Computed values

formula & symmetry & system & method & remark & result \\
\hline
Br2ICl & C2/m & +3% biaxial strain in the (001) plane, other dimensions held & r2SCAN+D3(BJ) & doubtful: it relaxed to a cell whose proportions differ from the given one's by over 8% & strain-induced change in total energy 4.579 meV atom⁻¹; average in-plane stress (tensile positive) 0.680 GPa \\
SiP & C2/m & -1.5% uniaxial strain along [010] & r2SCAN+D4 & - & strain-induced change in total energy 2.462 meV atom⁻¹; uniaxial stress (+ tensile, − compressive) -2.563 GPa \\
HfS$_{3}$ & P2$_{1}$/m & +3% strain applied along the [010] axis & rVV10 & - & strain-induced change in total energy 7.821 meV atom⁻¹; uniaxial stress (+ tensile, − compressive) 3.911 GPa \\
Ga$_{2}$Al$_{3}$InN$_{6}$ & Cm & under biaxial strain of +3% in the (001) plane, other dimensions fixed & DFT-PBEsol & - & strain-induced change in total energy 27.61 meV atom⁻¹; average in-plane stress (tensile positive) 12.03 GPa \\
spinel Ge$_{3}$N$_{4}$ & - & +2% strain applied along the [001] axis & DFT-PBEsol & - & strain-induced change in total energy 3.433 meV atom⁻¹; uniaxial stress (+ tensile, − compressive) 5.526 GPa \\
Sc$_{2}$S$_{2}$Se & Immm & ε = +2% along [001], all other strain components zero & DFT (r2SCAN) & - & strain-induced change in total energy 2.048 meV atom⁻¹; uniaxial stress (+ tensile, − compressive) 1.594 GPa \\
ordered In$_{0.25}$Ga$_{0.75}$As$_{0.25}$Sb$_{0.75}$ & R3m & under biaxial strain of -3% in the (0001) plane & PET-OMat-S (machine-learned potential) & - & strain-induced change in total energy 16.38 meV atom⁻¹; average in-plane stress (tensile positive) -2.984 GPa \\
LiAuH2 & R-3m & -1% uniaxial strain along [11-20] & DFT-PBEsol & - & strain-induced change in total energy 0.219 meV atom⁻¹; uniaxial stress (+ tensile, − compressive) -0.512 GPa \\
MoScN$_{3}$ & Ama2 & under biaxial strain of +4.5% in the (100) plane & optB88-vdW & - & strain-induced change in total energy 23.27 meV atom⁻¹; average in-plane stress (tensile positive) 5.060 GPa \\
ordered AlP$_{0.5}$Sb$_{0.5}$ & P3m1 & +1.5% strain applied along the [11$\bar{2}$0] axis & PET-OMat-S (machine-learned potential) & - & strain-induced change in total energy 1.385 meV atom⁻¹; uniaxial stress (+ tensile, − compressive) 1.193 GPa \\
ordered Sr$_{0.5}$Ca$_{0.5}$YAu$_{2}$Zn$_{2}$ & C2/m & under biaxial strain of -2.4% in the (001) plane & MACE-MPA-0 (machine-learned potential) & - & strain-induced change in total energy 6.553 meV atom⁻¹; average in-plane stress (tensile positive) -1.903 GPa \\
wurtzite InP & P63mc & -4.5% biaxial strain in the (10-10) plane, other dimensions held & Vashishta (force field) & - & strain-induced change in total energy 50.18 meV atom⁻¹; average in-plane stress (tensile positive) -7.601 GPa \\